DFT results

We ran GGA-PBEsol on Mg5In6Al (Immm) and found that its density of states within about 0.4 eV of the Fermi level is 0.402 states/eV per atom.

We ran r²SCAN on a (110) thin film of Y3Zn2Ga (thickness ~8 Å, In replacing the outermost Ga atoms) and found that its density of states within about 0.2 eV of the Fermi level is 0.725 states/eV per atom.

When the (11-20) facet of Sr2CuSi (R3m, #160) (8.3 Å slab) is calculated with MS-B86bl, the density of states within about 0.2 eV of the Fermi level is 0.674 states/eV per atom.

When the (110) facet of LiLuNiGe (F-43m, #216) (6.5 Å slab) is calculated with HSE, the calculated band gap is 0.00 eV.

We ran rev-vdW-DF2 on the (100) facet of BeCd2SeTe2 (I-4m2, #119) (8.5 Å slab) and found that its electron affinity is 4.04 eV.

When Ge substituting for Al (site 2 of 5) in La2AgAl7 (P-4m2) (1 in 28) is calculated with PET-MAD-S 1.6 (machine-learned potential), the substitution energy is 0.15 eV.

We ran r²SCAN+D3(BJ) on Br substituting for Cl (site 2 of 2) in Ti2HgCl4 (C2/m) (6.25% Br) (remark: doubtful) and found that its lattice constant a is 18.46 Å.

We ran r²SCAN on a neutral interstitial B atom in Sr2AuIn7 (P4mm, #99) (30-site supercell) and found that its largest shift of a host atom is 1.212 Å.